Calculated properties

When the hafnium molybdenum nitride HfMoN<sub>2</sub> (space group P-6m2) is calculated with GGA-PBEsol, the bulk modulus B<sub>0</sub> is 310 GPa. When ordered Sc<sub>0.5</sub>In<sub>0.5</sub>N (space group P4/mmm) is calculated with PET-OMat-S (machine-learned potential), the bulk modulus B<sub>0</sub> is 177 GPa.